DFT results

Compound; Space group; System; Method; Result
NbSb; No. 85; oxygen interstitial; r²SCAN; "binding energy of a single interstitial O atom 2.49 eV; lattice volume expansion due to a single oxygen interstitial 10.4 Å³; net cell magnetic moment change ΔM for one added O atom 0.00 μ_B"
Be2Nb3; No. 127; oxygen interstitial; r²SCAN; "binding energy of a single interstitial O atom 4.44 eV; lattice volume expansion due to a single oxygen interstitial 6.3 Å³; net cell magnetic moment change ΔM for one added O atom 0.00 μ_B"
YLa4ON4; No. 12; native oxygen interstitial; r2SCAN+rVV10; "binding energy of a single interstitial O atom 3.46 eV; lattice volume expansion due to a single oxygen interstitial 14.6 Å³; net cell magnetic moment change ΔM for one added O atom 0.00 μ_B"
Hf2SbAs; No. 194; oxygen interstitial; r²SCAN; "binding energy of a single interstitial O atom 2.00 eV; lattice volume expansion due to a single oxygen interstitial 10.1 Å³; net cell magnetic moment change ΔM for one added O atom 0.00 μ_B"
A15 Nb3Sb; -; oxygen interstitial; r²SCAN; "binding energy of a single interstitial O atom 2.32 eV; lattice volume expansion due to a single oxygen interstitial 10.8 Å³; net cell magnetic moment change ΔM for one added O atom 0.00 μ_B"
Zr6SiSb2; No. 71; oxygen interstitial; r²SCAN; "binding energy of a single interstitial O atom 4.54 eV; lattice volume expansion due to a single oxygen interstitial 6.7 Å³; net cell magnetic moment change ΔM for one added O atom 0.00 μ_B"
Os4Ti5; No. 148; oxygen interstitial; r²SCAN; "binding energy of a single interstitial O atom 2.90 eV; lattice volume expansion due to a single oxygen interstitial 6.2 Å³; net cell magnetic moment change ΔM for one added O atom 1.64 μ_B"
Mn2Sr2O5; No. 55; native oxygen interstitial; r²SCAN; "binding energy of a single interstitial O atom 2.00 eV; lattice volume expansion due to a single oxygen interstitial 0.1 Å³; net cell magnetic moment change ΔM for one added O atom 0.00 μ_B; magnitude of the relaxation volume of a single O interstitial 0.1 Å³"